Computed values

Q: What does DFT-HSE06 give for monoclinic Ir$_{2}$BiSbSe$_{2}$ [P2$_{1}$, no. 4]?
A: The mean interatomic distance between bismuth and its 4 nearest neighbouring atoms is 2.678 Å and the mean interatomic distance between antimony and its 4 nearest neighbouring atoms is 2.618 Å.

Task: estimate the DFT-HSE06 result for monoclinic In$_{3}$Al$_{2}$P$_{2}$N$_{2}$As [Pm, no. 6].
Answer: calculated bandgap 0.00 eV

Q: What does DFT-PBEsol give for the (010) surface of SrSbS2I [P21/m] (13.1 Å film)?
A: The surface formation energy is 0.26 J/m^2.

Task: estimate the DFT-HSE06 result for the (110) surface plane of orthorhombic Zr$_{2}$O [Pnnm, no. 58] (11.4 Å thick film).
Answer: density of states within about 0.2 eV of the Fermi energy 0.501 states/eV per atom